Compound & Symmetry & System & Theory & Remark & ω_max(Γ) [cm-1] \\
\hline
V2W & I4/mmm & on the lattice of Ta2W & MACE-MPA-0 (machine-learned potential) & without LO-TO splitting & 153 \\
Y₂S₂Te & #164 & - & PET-OMat-S (machine-learned potential) & without LO-TO splitting & 278 \\
TaNb₂N & #12 & - & HSE06 & without LO-TO splitting & 712 \\
ordered Ga₀.₂₅Al₀.₇₅N & #215 & +0.75% (001) biaxial strain & r2SCAN & without LO-TO splitting & 722 \\